First-principles data

According to rev-vdW-DF2, CoPbH3 (Cmcm) (at a pressure of 4 GPa) has a near-Fermi-level density of states (DOS, window half-width ≈ 0.2 eV) of 0.418 states/eV per atom.